Simulation summary

| compound | symmetry | theory | shear modulus [GPa] | modulus of elasticity [GPa] |
|---|---|---|---|---|
| Hg1 In2 P4 Sn1 | P$\bar{4}$2m | PBEsol | 31 | 80 |
| Nb4 S4 Ta1 | I4/m | PBEsol | 72 | 187 |
| La1 O4 Pa1 | R$\bar{3}$m | r2SCAN | 80 | 210 |
| C6 Ti7 | P$\bar{1}$ | r2SCAN | 178 | 420 |
| NaAlSi2N4 | Pc | r2SCAN | 113 | 283 |
| Ga1 Ni2 Re1 Ti2 | P$\bar{3}$m1 | r2SCAN | 58 | 159 |
| NaSbS2 | R3 | r2SCAN | 8 | 19 |
| Na3 O4 Sb1 | P2/c | PBEsol | 46 | 114 |
| B20 CoGe | P213 | PBEsol | 88 | 227 |
| Bi2 Pd3 S2 | I2$_1$3 | PBEsol | 16 | 44 |
| Be3ReO2(OH)N2 | Pm | r2SCAN+rVV10 | 120 | 303 |
| Al1 Cu4 In3 Se8 | P1 | r2SCAN+rVV10 | 25 | 66 |
| Cu4 Ni1 Zn4 | I4/mmm | r2SCAN | 44 | 119 |
| La1 O1 S1 | Cmce | r2SCAN | 43 | 111 |
| B5 Be1 Ta3 | Amm2 | r2SCAN | 237 | 561 |
| In1 Rb2 Sc1 Se4 | R$\bar{3}$m | r2SCAN | 23 | 59 |